Calculated properties

According to PBEsol, wurtzite GaN alloyed with Be and Hf at 16.7% and 16.7% of the cation sites, respectively (stress-free, one quasi-random Ga32Be8Hf8N48 cell) (remark: not checked against measurements) has a square of the thickness-mode electromechanical coupling factor k_t of 9.4 %. According to r2SCAN+rVV10, a 3-atom Zn cluster on Si(100)-(2×1), with one H on each dimer atom (lowest heaped or upright form) has a d_min(Zn-Zn) in the cluster of 2.63 Å, a shortest bond length to surface H of 2.77 Å, a Σq_Bader over the cluster atoms of 0.21 e, a m_s of the cluster (Hirshfeld, net) of 0.0 Bohr magnetons and a cluster–support adhesion energy, E_adh (gas-phase cluster fixed in the adsorbed geometry as reference, positive for binding) of 0.94 eV.